Simulation summary

KZnCoH6 in P312 / SevenNet-0+D3(BJ) (machine-learned potential) (remark: doubtful) / E_form: -0.18 eV/atom
Ni2Cu7 in P-31m / r2SCAN+rVV10 / E_form: 0.02 eV/atom
Sn2ZnO3 in P21/m, #11 / LAK (remark: doubtful: it includes the strain energy of another functional's geometry) / E_form: -1.40 eV/atom
zinc tin arsenide in Cm, #8 / PET-MAD-S 1.6 (machine-learned potential) / E_form: -0.23 eV/atom [lab value: ZnSnAs2 (I-42d): formation enthalpy -58.6 kJ/mol, or -0.152 eV/atom]
VMnGaC in P-3m1, #164 / DFT-PBEsol / E_form: -0.40 eV/atom
BeHgZn8Se6Te4 in C2, #5 / DFT-PBEsol / E_form: -0.51 eV/atom
NaAgTlPO4 in I-4, #82 / DFT-r2SCAN / E_form: -1.79 eV/atom
ordered In0.4Ga0.6As0.4Sb0.6 in Imm2, #44 / DFT-r2SCAN / E_form: -0.27 eV/atom